When zirconium cobalt germanide (ZrCoGe) in P6<sub>3</sub>/mmc, No. 194 is calculated with r2SCAN meta-GGA, the energy of formation is -0.55 eV/atom. We ran HSE06 hybrid DFT on Pb4HgSe5 in I4/mmm (remark: doubtful: it includes the strain energy of another functional's geometry) and found that its energy of formation is -0.49 eV/atom. We ran r2SCAN meta-GGA on strontium nickel sulfide (SrNiS<sub>3</sub>) in P6<sub>3</sub>/mmc, No. 194 and found that its energy of formation is -1.01 eV/atom. When Tl₃K₂RbI₆ in C2/m is calculated with PET-OMAD-S (machine-learned potential), the energy of formation is -1.14 eV/atom.